Within r²SCAN, hexagonal Eu3ClF6 (P6_3/m) (remark: the magnetic order is undecided) is found to have a largest local moment of 6.47 Bohr magnetons, a magnetization of 1.42 T, an absolute spin polarisation at the Fermi level of 100 % and an energy by which FM order is favored over the best competing order of 0.0 meV per magnetic atom.

Al2SbAs (R3m) was studied in HSE, where its calculated smallest direct gap equals 1.19 eV and its calculated energy gap including spin-orbit interaction equals 0.97 eV.

PbZrO4 (P2/c) was studied in the study of doping limits (r²SCAN, against HSE06's band edges), where its p-type doping limit relative to the valence band maximum equals 0.97 eV and its n-type doping limit below the conduction band minimum equals -0.08 eV.

Within HSEsol, AgMg26Se26At (R3m) is found to have a volume of 26.2 Å³/atom.

The (0001) surface of Mg2Ni3Ga (R-3m) (no spin) was studied in r²SCAN, where its surface energy γ equals 1.72 J/m2.

Within r²SCAN+rVV10, monoclinic Cd2BeTe2I2 (C2) is found to have a ρ_calc of 5.37 g cm⁻³, a decomposition energy ΔE_d (compound minus competing phases) of 91 meV/atom and a cohesive energy per atom of 2.56 eV atom⁻¹.

rhombohedral Ca3MgZrO6 (R-3c) was studied in r²SCAN, where its ρ_calc equals 3.83 g cm⁻³, its decomposition energy ΔE_d (compound minus competing phases) equals 164 meV/atom and its cohesive energy per atom equals 5.98 eV atom⁻¹.

Within r²SCAN, Ti4Co2Ge3 (Amm2) is found to have a ρ_calc of 6.65 g cm⁻³, a decomposition energy ΔE_d (compound minus competing phases) of 78 meV/atom, a cohesive energy per atom of 4.98 eV atom⁻¹ and a total DOS at the Fermi energy of 0.64 per eV per atom.

Within r²SCAN, hexagonal Sc2GeSe (P6_3/mmc) is found to have a ρ_calc of 4.76 g cm⁻³, a decomposition energy ΔE_d (compound minus competing phases) of 20 meV/atom, a cohesive energy per atom of 5.03 eV atom⁻¹ and a total DOS at the Fermi energy of 0.16 per eV per atom.

Within r²SCAN+rVV10, rhombohedral NaNbO3 (R3c) is found to have an interband spacing to the next-higher band at the electron band edge of 0.00 eV, a minimum VB1–VB2 splitting over states near the VBM of 0.00 eV, a hole effective mass in the lightest direction of 3.94 m_0, a hole effective mass in the heaviest direction of 3.96 m_0, an energy separation between the VBM and the opposite-spin valence band edge of 0.00 eV and an energy separation to the next band at the valence band maximum of 0.00 eV.

hexagonal ZrF2 (P6_3/mmc) was studied in HSE, where its calculated smallest direct gap equals 2.98 eV.

monoclinic Cs15Ca16NiI16Br32 (Cm) was studied in r²SCAN0, where its volume equals 39.2 Å³/atom.

Within r²SCANh, triclinic CaMg15Ge16AsN31 (P1) is found to have a net magnetic moment μ of 0.00 Bohr magnetons per atom.

The (001) face of tetragonal FeGa5 (I4/mcm) was studied in r²SCAN, where its surface energy γ equals 0.97 J/m2.

Within r²SCAN, the (120) face of tetragonal NiS (P4_2/m) (no spin) is found to have a surface energy γ of 0.84 J/m2.

Within r²SCAN, hexagonal PbZr3O2 (P6_3/mmc) is found to have a heat of formation of -1.72 eV atom⁻¹.

Within r²SCAN, orthorhombic SmAu4Si2 (Cmmm) is found to have a G-modulus of 35 GPa and a Young's modulus of elasticity of 96 GPa.

monoclinic Ba7Ca8ZnO16 (Pm) was studied in r²SCAN0, where its heat of formation equals -2.81 eV atom⁻¹.

orthorhombic LaAgSe (Pnma) was studied in r²SCAN, where its G-modulus equals 19 GPa and its Young's modulus of elasticity equals 50 GPa.

triclinic ordered Hf0.5Zr0.5O2 (P-1) was studied in HSE, where its calculated smallest direct gap equals 6.12 eV.

rhombohedral Ru7RhPt2 (R3m) was studied in r²SCAN, where its calculated band gap E_g equals 0.00 eV.

Within r²SCAN+rVV10, trigonal HgSbP (P3m1) is found to have a formation energy of the most stable exchange antisite pair of 0.51 eV.

Within r²SCAN, monoclinic Y7H2O7F5 (C2/m) is found to have a ρ_calc of 5.05 g cm⁻³, a decomposition energy ΔE_d (compound minus competing phases) of 6 meV/atom and a cohesive energy per atom of 6.45 eV atom⁻¹.

Within r²SCAN, CaBe2Al2N4 (P4/m) is found to have a ρ_calc of 3.22 g cm⁻³, a decomposition energy ΔE_d (compound minus competing phases) of 63 meV/atom and a cohesive energy per atom of 5.37 eV atom⁻¹.

cubic Tl3TaSe4 (I-43m) was studied in HSE, where its calculated smallest direct gap equals 2.91 eV and its calculated energy gap including spin-orbit interaction equals 2.41 eV.

monoclinic H4Si3O4 (P2_1/c) was studied in HSE, where its calculated smallest direct gap equals 7.49 eV.

cubic Cs3BiS3 (P2_13) was studied in HSE, where its calculated band gap E_g equals 3.29 eV.

orthorhombic Sc4NiSi8 (Pmm2) was studied in r²SCAN, where its G-modulus equals 77 GPa and its Young's modulus of elasticity equals 184 GPa.

tetragonal GaAsO4 (I-4) was studied in r²SCAN, where its G-modulus equals 16 GPa and its Young's modulus of elasticity equals 39 GPa.

monoclinic CsSc3O5 (P2_1/m) was studied in r²SCAN, where its bulk modulus B_0 equals 81 GPa.

cubic TlTaF6 (Ia-3) was studied in r²SCAN, where its bulk modulus B_0 equals 17 GPa.

tetragonal Ca4YTe5 (I4/mmm) was studied in r²SCAN+rVV10, where its heat of formation equals -1.84 eV atom⁻¹.